DFT results

r2SCAN gives La2TaIr3Si4 in P-4m2, no. 115 a (ρλ)_max (worst transport axis) of 27.3 ×10⁻¹⁶ Ω m².
r2SCAN gives Ni3InAs in Pmmn a (ρλ)_max (worst transport axis) of 24.8 ×10⁻¹⁶ Ω m².